DFT results

Formula  Space group  Functional  Result
Y5Sn3  I4/mcm  r²SCAN  sizes of spin moments (with spin-orbit coupling, Y) 0.36 μB; net spin moment (with spin-orbit coupling) 3.69 μB per formula unit
Ca2CoSbO6  P2_1/m  r²SCAN+U  sizes of spin moments (with spin-orbit coupling, Co) 2.96 μB
LiPbPuCl6  P-31c  r²SCAN+U  sizes of spin moments (with spin-orbit coupling, Pu) 4.56 μB; net spin moment (with spin-orbit coupling) 4.85 μB per formula unit
CuHgPuO5  C2/c  r²SCAN+U  sizes of spin moments (with spin-orbit coupling, Cu) 0.67 μB; sizes of spin moments (with spin-orbit coupling, Pu) 1.67 μB; net spin moment (with spin-orbit coupling) 0.91 μB per formula unit
Cs3Mg2PuBr9  P-3m1  r²SCAN+U  sizes of spin moments (with spin-orbit coupling, Pu) 5.38 μB; net spin moment (with spin-orbit coupling) 5.87 μB per formula unit
Ni3Pt2  I4/mmm  r²SCAN  sizes of spin moments (with spin-orbit coupling, Ni) 0.82 μB; sizes of spin moments (with spin-orbit coupling, Pt) 0.21 μB; net spin moment (with spin-orbit coupling) 2.66 μB per formula unit
Cs2Ag2NpTe4  C2/m  r²SCAN+rVV10  sizes of spin moments (with spin-orbit coupling, Np) 3.18 μB
VPd12Au3  P4/mmm  r²SCAN  sizes of spin moments (with spin-orbit coupling, V) 1.34 μB; sizes of spin moments (with spin-orbit coupling, Pd) 0.00 μB; net spin moment (with spin-orbit coupling) 0.00 μB per formula unit